Computed values

crystal	symmetry	system	method	remark	hole effective mass m_h* harmonically averaged over directions [mₑ]
SnZrO3	R-3, No. 148	2D slab, 2L	LDA	-	0.755
Mg2CdZnO4	I-42m, No. 121	-	vdW-DF2	-	0.768
Ba2HfZrF12	C222, No. 21	-	PBEsol	doubtful	1.782
BaSrInGaO5	Cm	-	r²SCAN	doubtful	0.721